Simulation summary

We ran r²SCAN on migration of the Ga interstitial in InP (path: the lowest for long-range travel, charge +1) (remark: this method missed its lab check) and found that its ΔV_m (> 0 if the migration barrier rises under compression) is 2.7 Å³, its strain derivative of the migration barrier for biaxial strain in the (001) plane (tensile positive) is -10 meV/%, its smallest signed change in migration barrier per unit tensile strain over all orientations, uniaxial stress along [110] is -39 meV/% and its (∂E_m/∂ε)_max over orientations, uniaxial stress along [110], tension positive is 28 meV/%.
We ran RPBE on r2SCAN+rVV10 geometries on a zero-bias MIM junction of FE Hf0.5Zr0.5O2(001) (Pca2_1) with Mo(110) on both sides (8 cation planes thick, ordered alloy, bcc Mo strained to fit the film, abrupt single-domain model, polarization counted from cubic fluorite, with V in place of all the outermost cations and 1/2 O added for each outermost cation at its top interface) (remark: not checked against measurements) and found that its energy of the up-polarized state relative to the down-polarized state is -0.51 J m⁻².